DFT results

Y3Mg2 [#123] by PBEsol → electronic density of states near the Fermi level (within about 0.2 eV) 1.301 states/eV per atom